At the rev-vdW-DF2 level, H adatom on Pt-precovered (17.7 per nm²), Si-terminated PtSi(011) (axes b < a < c) (supercell area of 1.58 nm²) shows a shortest adsorbate-to-substrate H–Pt bond distance of 1.74 Å. At the PBEsol on HSE06 geometries level, Cl on C's site next to interstitial F in 4H-SiC (space group P63mc) (4H polytype, charge -1, spin 1/2, on the hexagonal site of C, about C1 symmetry, nucleus: C with 4 Si at 1.84 to 1.89 Å, 1.84 Å from the atom with the most spin) shows an isotropic ¹³C hyperfine coupling constant of 17.6 MHz, a ¹³C anisotropic hyperfine parameter b (A∥ = a + 2b) of 2.04 MHz and a net unpaired spin inside the atomic Voronoi polyhedron of 0.026 electrons. At the r2SCAN on r2SCAN+rVV10 geometries level, an O atom (bonded to H and C, and to Al of the surface) of intact adsorbed EtOH on bare, unpassivated amorphous Al2O3 (surface concentration Γ = 0.90 nm⁻²) (remark: one small patch, and a learned potential made the glass; at best metastable, as a reacted form is lower) shows a ground-state QTAIM charge of O of -1.33 e, a Bader charge of O with the core hole (hole charge included) of -0.82 e and a ΔN_Bader of the adsorbate (core-hole state minus ground state, overestimates charge transfer) of 0.12. At the HSE06 level, a complex of a phosphorus atom occupying a silicon lattice site and a boron atom occupying a silicon lattice site in Si2N2O (disilicon dinitride oxide) (space group No. 36) (charge +1, spin 1/2, about C1 symmetry, nucleus: Si with 1 O at 1.61 Å and 3 N at 1.70 to 1.82 Å, 1.82 Å from the atom with the most spin) (remark: not fully relaxed; the isotropic part lacks core polarization) shows a ²⁹Si isotropic hyperfine coupling constant of 24.5 MHz and a ²⁹Si dipolar hyperfine coupling T (A∥ = a_iso + 2T) of 0.34 MHz.